Computed values

rev-vdW-DF2 run on loss of one H atom from adsorbed CH2NH to the Al/Rh-terminated RhAl(110) surface, leaving CHNH* and H* (remark: not checked against measurements) finished: ΔE_rxn (species adsorbed separately) = -0.26 eV
r2SCAN+rVV10//rev-vdW-DF2 run on surface reaction cyclo[C(CH3)CH2CH2CH2CHCH](ads) → cyclo[C(CH3)CH2CH2CHCHCH](ads) + H(ads) on Mo(110) (remark: not checked against measurements) finished: ΔE_rxn (species adsorbed separately) = -0.70 eV
RPBE//rev-vdW-DF2 run on the reaction SiBrCl* → SiCl* + Br* on Si-terminated tetragonal WSi2(112) (remark: not checked against measurements) finished: ΔE_rxn (species adsorbed separately) = -0.39 eV
RPBE//rev-vdW-DF2 run on reaction Ta(HN(CH3)2)(N(CH3)2)3(NH)* → Ta(N(CH3)2)3(NH)* + HN(CH3)2* on N-terminated ε-TaN(10-11) (remark: this method puts whole depositions too far uphill) finished: ΔE_rxn (species adsorbed separately) = -2.61 eV